Simulation summary

CuAg3Hg2Sn2S4Se4 (P1, triclinic) / DFT-r2SCAN / energy of mixing from Cu2HgSnS2Se2 and Ag2HgSnS2Se2 in the P1 structure 6.702 meV/atom
Cu3AgHg2Sn2S4Se4 (P1, triclinic) / DFT-r2SCAN / energy of mixing from Cu2HgSnS2Se2 and Ag2HgSnS2Se2 in the P1 structure 7.299 meV/atom